Calculated properties

We ran DFT (r2SCAN) on Mo3Ge2Si4 [P4/nmm] and found that its modulus of rigidity is 145 GPa and its Young modulus is 347 GPa.
We ran DFT (r2SCAN) on TiZn2Ga [P4/mmm] (no spin) and found that its mass density is 7.04 g/cm^3, its cohesive energy per atom is 2.99 eV/atom and its total density of states (TDOS) at EF is 0.345 per eV per atom.
When potassium protactinium tantalum oxide (K2PaTaO6) [Fm-3m] is calculated with DFT (r2SCAN), the incompressibility is 172 GPa.
When tantalum carbide (Ta2C) [P-3m1] is calculated with DFT (PBEsol), the magnetic moment per atom is 0.00 μB per atom.
We ran DFT (r2SCAN) on Hf8Zr8C12F9 [P-3m1] and found that its mean atomic volume is 12.9 A^3/atom.
We ran the study of a defect (r2SCAN+rVV10, against HSE06's band edges) on H at an interstitial site in intermetallic Ti2Pt2PbSn [P-4m2] and found that its defect formation energy at mid-gap under the most favorable growth conditions is 1.57 eV.
We ran DFT (LDA) on Sc3HfC3 [I4132] and found that its incompressibility is 135 GPa.
When TaIr2Ga2 [I4/mmm] is calculated with DFT (r2SCAN), the incompressibility is 181 GPa.
When cesium strontium tantalum oxide (Cs3Sr2Ta3O10) [I4/m] is calculated with r2SCAN+rVV10, the mean atomic volume is 24.0 A^3/atom.
We ran r2SCAN+U+rVV10 on TlFeCO6Se(0001) surface [P31c] (remark: may be polar) and found that its surface energy per unit area is 0.43 J/m².
When the (3 3 1) surface of purple plague (Al2Au) [Fm-3m] is calculated with DFT (PBEsol), the surface energy per unit area is 1.31 J/m².
We ran hybrid DFT (HSE06) on CuCa2SbTe [P63/mmc] and found that its theoretical VBM–CBM gap is 0.69 eV.
Experimentally, Re2N (phase not stated) has a formation enthalpy of 1 kcal/mol, or 0.0145 eV/atom (298 K). We ran DFT (r2SCAN) on rhenium nitride (Re2N) [P63/mmc] and found that its ΔHf is -0.05 eV/atom.
We ran DFT (r2SCAN) on magnesium tin sulfide (MgSnS2) [Pnma] and found that its mean atomic volume is 24.4 A^3/atom.
We ran r2SCAN+rVV10 on potassium titanium vanadium antimonide (KTi2VSb5) [Cmmm] and found that its modulus of rigidity is 11 GPa and its Young modulus is 30 GPa.
When Sn5Be8Se10Cl16(0 0 1) surface [P-1] is calculated with DFT (r2SCAN), the surface energy per unit area is 0.01 J/m².